First-principles data

crystal & symmetry & method & remark & Pugh's ratio B/G & longitudinal speed of sound [km/s] & transverse sound velocity [km/s] & average sound velocity [km/s] & ΘD [K] & minimum phonon thermal conductivity [W/(m K)] \\
\hline
ScMnFeSi2 & I-4m2 & r²SCAN & metallic, and in good metals electrons carry most of the heat & 1.91 & 6.87 & 3.82 & 4.25 & 521 & 1.4 \\
ordered Mg0.5Zn0.5S & Pmc21 & r²SCAN & - & 2.63 & 5.83 & 2.93 & 3.28 & 353 & 0.85 \\
Mn3GaC & Pm-3m & r²SCAN & metallic, and in good metals electrons carry most of the heat & 1.66 & 5.64 & 3.26 & 3.62 & 463 & 1.2 \\
La3Mg7Rh4 & C2/m & r²SCAN & metallic, and in good metals electrons carry most of the heat & 2.85 & 4.23 & 2.07 & 2.32 & 248 & 0.60 \\
Nb2Pd3 & I4/mmm & r²SCAN & metallic, and in good metals electrons carry most of the heat & 2.76 & 5.23 & 2.58 & 2.90 & 344 & 0.92 \\
SrNbVO6 & P3 & r²SCAN & - & 2.21 & 5.87 & 3.12 & 3.49 & 434 & 1.2 \\
Y3Rh2Si2 & Pbcm & r²SCAN & metallic, and in good metals electrons carry most of the heat & 2.20 & 5.14 & 2.73 & 3.05 & 333 & 0.79 \\
YNiPb & Pnma & r²SCAN & metallic, and in good metals electrons carry most of the heat & 2.30 & 3.93 & 2.06 & 2.31 & 249 & 0.59 \\
ordered BaSe0.5S0.5 & R-3m & r2SCAN+rVV10 & - & 1.74 & 4.06 & 2.31 & 2.57 & 236 & 0.46 \\
Sr2BiCu3O6 & P4/mmm & r²SCAN & - & 2.67 & 5.17 & 2.58 & 2.90 & 357 & 0.98 \\
Zr5Te & C2/m & r²SCAN & metallic, and in good metals electrons carry most of the heat & 3.32 & 4.37 & 2.03 & 2.28 & 239 & 0.58 \\
Cu4Au3Al4 & I4/mmm & r²SCAN & metallic, and in good metals electrons carry most of the heat & 3.71 & 4.41 & 1.96 & 2.22 & 273 & 0.79 \\
Ba4PtAg2 & C2/m & r²SCAN & metallic, and in good metals electrons carry most of the heat & 1.93 & 2.47 & 1.37 & 1.52 & 133 & 0.25 \\
C15H12Br2O & Cc & r2SCAN+rVV10 & - & 2.85 & 3.02 & 1.47 & 1.66 & 221 & 0.67 \\
Sr4Nb2O9 & P-1 & r²SCAN & - & 2.21 & 6.00 & 3.19 & 3.56 & 435 & 1.2 \\
LiTbO2 & Pnma & r²SCAN & - & 2.03 & 5.67 & 3.09 & 3.45 & 442 & 1.2 \\
Sr2PdZn4Ga3 & P-4m2 & r²SCAN & metallic, and in good metals electrons carry most of the heat & 2.34 & 4.02 & 2.10 & 2.34 & 257 & 0.62 \\
BaAg4Al4 & P42/nmc & r²SCAN & metallic, and in good metals electrons carry most of the heat & 3.86 & 3.95 & 1.73 & 1.96 & 213 & 0.55 \\
Ca2AgAl & P21/m & r²SCAN & metallic, and in good metals electrons carry most of the heat & 2.62 & 4.14 & 2.08 & 2.33 & 229 & 0.50 \\
Nb3VIr4 & P2/m & r²SCAN & metallic, and in good metals electrons carry most of the heat & 2.43 & 5.32 & 2.74 & 3.07 & 368 & 0.97 \\
ZnInGaTeSe3 & P1 & r2SCAN+rVV10 & - & 1.83 & 3.56 & 2.00 & 2.23 & 221 & 0.47 \\
BaMg3Zn2 & C2/m & r²SCAN & metallic, and in good metals electrons carry most of the heat & 2.11 & 3.93 & 2.12 & 2.36 & 238 & 0.52 \\
Y12Co6Pd & Im-3 & r²SCAN & metallic, and in good metals electrons carry most of the heat & 2.65 & 3.72 & 1.87 & 2.09 & 217 & 0.51 \\
Ca2Pd3AuAs4 & P-4m2 & r²SCAN & metallic, and in good metals electrons carry most of the heat & 4.61 & 4.07 & 1.67 & 1.89 & 209 & 0.57 \\